compound  case  functional  TS distance between the B and Ge atoms that become bonded [Å]  TS distance between the H and Ge atoms that become bonded [Å]  TS bond length of the B–H bond that is cleaved [Å]  lower bound on ν‡ (imaginary mode, absolute value) [cm^-1]
clean Si(001)-2×1, with its top three layers of Ge  reaction BH3(g) → BH2* + H* (dissociative adsorption) at the two atoms of one dimer (bare Ge and bare Ge), 2.36 nm² cell  r2SCAN+rVV10  2.02  1.58  1.89  394